DFT results

We ran r2SCAN on Na4SSe [R-3m, rhombohedral] and found that its average lattice thermal conductivity at 300 K is 3.292 W/m-K, its lattice thermal conductivity perpendicular to the c axis at 300 K is 3.348 W/m-K, its c-axis lattice thermal conductivity at 300 K is 3.180 W/m-K and its average lattice thermal conductivity of the isotopically pure crystal at 300 K is 3.315 W/m-K. When Cd4Cl3FAt4 [I-42m] is calculated with r2SCAN+D3(BJ), the atomic volume is 28.8 Å^3/atom.